PBEsol gives GaAl2BP4 (space group Pmm2) an average volume per atom of 17.9 A^3/atom. HSEsol gives MgSc2HfO6 (space group R-3) an elastic stiffness coefficient c13 of 42.53 GPa, an elastic stiffness coefficient c33 of 152.9 GPa, an elastic stiffness coefficient c44 of 45.36 GPa, a Poisson's ratio (Voigt–Reuss–Hill average) of 0.249, a polycrystalline longitudinal sound velocity of 6.582 km/s and an aggregate shear-wave velocity V_S of 3.805 km/s. HSE06 gives LaPt3B (space group P4mm) a formation energy from the elements of -1.03 eV per atom. r²SCAN+D3(BJ) predicts that CdGa2GeO6 (space group P-3m1) (at the lattice parameters of CdGa2SnO6) has a computed bandgap of 0.00 eV.